DFT-r2SCAN run on Cu on an Al site at the Σ9 (221)[1-10] symmetric tilt grain boundary of CsCl-structured NiAl, 1 solute atom per 0.74 nm² (remark: not checked against measurements) finished: energy of the solute at its most stable segregation site minus that on a substitutional site in bulk NiAl = -0.12 eV